DFT-r2SCAN run on NaCaF3 (Pnma) finished: mean Bader charge on sodium atoms = 0.91 e, mean Bader charge on calcium atoms = 1.67 e, mean Bader charge on fluorine atoms = -0.86 e